MS1 predicts that La2H2Te2SeS (space group Pm) has a ΔH_f of -1.15 eV atom⁻¹. In the lab, SrAl2O4 (P21) shows a formation enthalpy of -2338.9 kJ/mol (298 K). vdW-DF predicts that SrAl2O4 (strontium aluminate) (space group P21/m, no. 11) has a ΔH_f of -3.30 eV atom⁻¹. r²SCAN+D3(BJ)-ATM predicts that RbBa2TaO5 (space group Immm, no. 71) (remark: doubtful: it includes the strain energy of another functional's geometry) has a ΔH_f of -2.96 eV atom⁻¹. r²SCAN+SOC predicts that Li2CuBiS4 (space group I-42m, no. 121) has a ΔH_f of -0.64 eV atom⁻¹. r²SCAN+SOC gives Ag3Cl2At (space group Imm2, no. 44) a ΔH_f of -0.41 eV atom⁻¹. r²SCAN+SOC predicts that NiAs-type scandium monotelluride (space group P63/mmc, no. 194) has a ΔH_f of -1.35 eV atom⁻¹. r2SCAN gives CaGe2Al2 (space group P4/nmm) a ΔH_f of -0.27 eV atom⁻¹. SevenNet-l3i5 (machine-learned potential) predicts that Cs2H6GeO6 (space group R-3, no. 148) (remark: doubtful: it relaxed to a cell whose proportions differ from the given one's by over 8%) has a ΔH_f of -1.29 eV atom⁻¹. LAK predicts that LiAgIn2S4 (space group I-4, no. 82) (remark: doubtful: it includes the strain energy of another functional's geometry) has a ΔH_f of -0.98 eV atom⁻¹. r2SCAN predicts that Al2S2Se (space group Cc, no. 9) has a ΔH_f of -1.18 eV atom⁻¹. PBEsol predicts that Al4PSb3 (space group R3m) has a ΔH_f of -0.18 eV atom⁻¹. LDA predicts that V2AlO (space group P63/mmc, no. 194) (remark: doubtful: it includes the strain energy of another functional's geometry) has a ΔH_f of -1.31 eV atom⁻¹.